Simulation summary

## silver gallium oxide [No. 122]
GGA-PBEsol results
enthalpy of formation: -1.20 eV/atom

## HfTiTaN3 [P3m1], (11-20) surface, 4.6 Å film
LDA results
electron work function: 3.99 eV

## In [I4/mmm]
GGA-PBE results
ρ0 × λ (∥ c): 7.172 10⁻¹⁶ Ω m²

## (11-20)-oriented BeSSe2Zn2 surface [No. 156], film 3.8 angstroms in thickness
GGA-PBEsol results
ionisation energy: 6.16 eV